Computed values

When La2InFeO6 (R-3) is calculated with HISS (remark: not the ground state; doubtful), the CBM effective mass is 1.70 m_0. When RbCd2BO3Cl2 (R32) is calculated with r2SCAN, the V/N is 25 Å³/atom. When CaReF6 (R-3) (biaxial ε∥ = -2%, (11-20) plane) is calculated with PET-OMat-S (machine-learned potential), the lowest ω_opt(Γ) (< 0 if imaginary) is 51.75 cm⁻¹. We ran HSE06 on Sr2Tl3GaP4 (Cm) and found that its ΔH_mix relative to SrGa2P2 (R-3m) and SrTl2P2 (R-3m) is 9.293 meV per atom. When ScTaC2 (R-3m) is calculated with PBEsol, the formation enthalpy is -0.8 eV atom⁻¹. We ran r2SCAN+D3(BJ) on Te4As3PI4 (P3m1) (+2.4% uniaxial strain parallel to [1-100]) and found that its V/N is 32 Å³/atom. When SrAg2PbS4 (I-42m) (-1.5% uniaxial strain parallel to [100]) is calculated with r2SCAN+SOC, the density of electronic states g(E) within roughly 0.2 eV on either side of the Fermi level is 0.546 states/eV per atom. We ran HSE06 on CrTe2 (Pa-3) (remark: doubtful) and found that its formation enthalpy is -0.4 eV atom⁻¹. When Cd5ZnSSe5 (R3) (biaxial ε∥ = +0.5%, (0001) plane) is calculated with PBEsol (remark: without LO-TO splitting), the maximum zone-center phonon frequency (no LO-TO splitting) is 269 cm⁻¹. We ran HSE06 on MgRuO4Cl (C2/m) and found that its formation enthalpy is -1.1 eV atom⁻¹. When VTl2F4 (I4/mmm) (biaxial ε∥ = +2.4%, (001) plane) is calculated with rMS-RPBEl, the magnetization M is 0.4 μB per atom. We ran HSE06 on BaIrNiCu (R3m) (biaxial ε∥ = +0.8%, (0001) plane) and found that its calculated VBM–CBM gap is 0.0 eV. When Mg4GeSe5 (I4/m) (+0.5% biaxial strain in the (001) plane) is calculated with HSE06, the calculated min. direct gap is 1.746 eV. We ran vdW-DF-cx on Hf2ZrSe5Te (Cm) and found that its V/N is 26 Å³/atom. When Cd2Zn3STe4 (R3m) is calculated with Stillinger-Weber (force field), the V/N is 28 Å³/atom. We ran r2SCAN on Ba2La2Te3S (Cm) and found that its crystallographic density Dx is 5.615 g/cm^3, its ⟨dNN⟩ is 3.169 Å, its length of lattice vector a is 15.74 Å, its length of lattice vector b is 4.601 Å, its c-axis length is 8.022 Å and its conventional unit cell angle β is 99.94 °.